Simulation summary

- NbN₂ (niobium dinitride) in C2/m: r2SCAN meta-GGA enthalpy of formation -0.9 eV/atom
- Ga₂CoSe₃ in P1̄: r²SCAN+rVV10 magnetic moment 0.0 μB per atom
- GaMo3N5 in P21/m: r²SCAN+rVV10 magnetic moment 0.0 μB per atom
- MoAl₂O₆ in P2₁/c: r2SCAN meta-GGA average volume per atom 10 Å3/atom
- VInO₃ in C2: r²SCAN+U (remark: the magnetic order is undecided) maximum on-site magnetic moment 1.57 μ_B, magnetization 0.40 T, FM stabilisation energy against the most favourable competing order -1 meV per magnetic atom
- Cu₃YO₆ in C2/m: r2SCAN meta-GGA mass density 4.85 g/cm3, energy above the convex hull of competing phases 142 meV atom⁻¹, cohesive energy per atom 4.64 eV/atom
- SnCo₂BaN₂ in P2₁/c: r2SCAN meta-GGA maximum on-site magnetic moment 0.82 μ_B, magnetization 0.00 T, Fermi-level spin polarization magnitude 0.00 %, FM stabilisation energy against the most favourable competing order -9 meV per magnetic atom
- LaTbMgAl in F-43m: r2SCAN meta-GGA bulk modulus 49 GPa
- LaNbSe4 in P2: r²SCAN+rVV10 enthalpy of formation -1.4 eV/atom
- CuC₅ in P3̄m1: r²SCAN+rVV10 enthalpy of formation 0.0 eV/atom
- FeNi3Ge4 in Pm: r2SCAN meta-GGA enthalpy of formation -0.2 eV/atom
- Sb₂SiSe₅ in P2₁/m: r²SCAN+rVV10 magnetic moment 0.0 μB per atom